Computed values

r2SCAN gives S substituting for Cu at the Σ9 (221)[1-10] symmetric tilt grain boundary in fcc Cu (one S atom per 0.39 nm² of boundary, pulled along its normal at 0 K with the lateral lattice held, 80-site bicrystal 5.1 Å across at its narrowest with boundaries 12 Å apart, strain counted from the clean bicrystal's length) (remark: not fully relaxed) a maximum void radius (center to nearest nucleus) at 21% strain of 3.0 Å and a largest in-plane relative displacement of adjacent atoms at 21% strain of 3.5 Å.